{"compound": "Cs₂CrBr₂Cl₂", "space_group": "Cmce", "method": "r2SCAN+U+rVV10", "n(Cs 5p) per atom summed over filled states": 6.0, "VBM-referenced center of mass of the occupied Cs 5p partial DOS [eV]": -7.95, "n(Cr 3d) per atom summed over filled states": 4.6, "VBM-referenced center of mass of the occupied Cr 3d partial DOS [eV]": -1.77, "n(Br 4p) per atom summed over filled states": 5.7, "VBM-referenced center of mass of the occupied Br 4p partial DOS [eV]": -2.59}
{"compound": "CoPt₉In₂", "space_group": "P4/mmm", "method": "r²SCAN", "n(In 5p) per atom summed over filled states": 2.1, "barycentre of the filled part of the In 5p band referenced to the Fermi energy [eV]": -4.78}
{"compound": "Pd₆ZnAl₅", "space_group": "Immm", "method": "r²SCAN", "n(Pd 4d) per atom summed over filled states": 9.4, "barycentre of the filled part of the Pd 4d band referenced to the Fermi energy [eV]": -3.99, "n(Zn 3d) per atom summed over filled states": 10, "barycentre of the filled part of the Zn 3d band referenced to the Fermi energy [eV]": -7.71, "n(Al 3p) per atom summed over filled states": 2.2, "barycentre of the filled part of the Al 3p band referenced to the Fermi energy [eV]": -4.24}
{"compound": "Sr6Bi2AsS", "space_group": "P21/c", "method": "r2SCAN+rVV10", "n(Bi 6s) per atom summed over filled states": 1.8, "barycentre of the filled part of the Bi 6s band referenced to the Fermi energy [eV]": -10.80, "n(Bi 6p) per atom summed over filled states": 4.9, "barycentre of the filled part of the Bi 6p band referenced to the Fermi energy [eV]": -2.22, "n(As 4s) per atom summed over filled states": 1.8, "barycentre of the filled part of the As 4s band referenced to the Fermi energy [eV]": -10.36}
{"compound": "Na₂Bi(AsO₄)(CO₃)", "space_group": "P2₁/m", "method": "r²SCAN", "n(As 4s) per atom summed over filled states": 0.5, "VBM-referenced center of mass of the occupied As 4s partial DOS [eV]": -8.25, "n(As 4p) per atom summed over filled states": 1.2, "VBM-referenced center of mass of the occupied As 4p partial DOS [eV]": -4.69, "n(O 2p) per atom summed over filled states": 4.9, "VBM-referenced center of mass of the occupied O 2p partial DOS [eV]": -2.70}
{"compound": "La₂Tc₂Br", "space_group": "P6₃/mmc", "method": "r2SCAN+rVV10", "n(Br 4p) per atom summed over filled states": 5.3, "barycentre of the filled part of the Br 4p band referenced to the Fermi energy [eV]": -5.92}
{"compound": "Ba₃TeO₆", "space_group": "R3̄", "method": "r²SCAN", "n(O 2p) per atom summed over filled states": 5.2, "VBM-referenced center of mass of the occupied O 2p partial DOS [eV]": -1.65}
{"compound": "Sc₈GeSe₄S₃", "space_group": "R3̄m", "method": "r²SCAN", "n(Se 4p) per atom summed over filled states": 4.8, "barycentre of the filled part of the Se 4p band referenced to the Fermi energy [eV]": -4.88, "n(S 3p) per atom summed over filled states": 4.7, "barycentre of the filled part of the S 3p band referenced to the Fermi energy [eV]": -5.71}
{"compound": "K₃La₂DyTe₆", "space_group": "C2/m", "method": "r2SCAN+rVV10", "n(K 3p) per atom summed over filled states": 6.0, "VBM-referenced center of mass of the occupied K 3p partial DOS [eV]": -13.50, "n(La 5d) per atom summed over filled states": 1.8, "n(La 4f) per atom summed over filled states": 0.2, "VBM-referenced center of mass of the occupied La 4f partial DOS [eV]": -0.80, "n(Dy 5d) per atom summed over filled states": 1.8}
{"compound": "GeV₄Te₄S₄", "space_group": "F4̄3m", "method": "r²SCAN", "n(Ge 4s) per atom summed over filled states": 1.4, "VBM-referenced center of mass of the occupied Ge 4s partial DOS [eV]": -9.71, "n(Ge 4p) per atom summed over filled states": 2.5, "n(V 3d) per atom summed over filled states": 3.8, "VBM-referenced center of mass of the occupied V 3d partial DOS [eV]": -1.80, "n(Te 5s) per atom summed over filled states": 1.8}
{"compound": "C6H4CdN4S2", "space_group": "P21/m", "method": "r2SCAN+rVV10", "n(H 1s) per atom summed over filled states": 0.6, "VBM-referenced center of mass of the occupied H 1s partial DOS [eV]": -6.25, "n(S 3p) per atom summed over filled states": 4.3, "VBM-referenced center of mass of the occupied S 3p partial DOS [eV]": -2.13}
{"compound": "In₂SnAs₃", "space_group": "Imm2", "method": "r2SCAN+rVV10", "n(In 5s) per atom summed over filled states": 1.1, "barycentre of the filled part of the In 5s band referenced to the Fermi energy [eV]": -6.64, "n(In 5p) per atom summed over filled states": 1.7, "n(Sn 5s) per atom summed over filled states": 1.4, "barycentre of the filled part of the Sn 5s band referenced to the Fermi energy [eV]": -8.02, "n(Sn 5p) per atom summed over filled states": 2.2}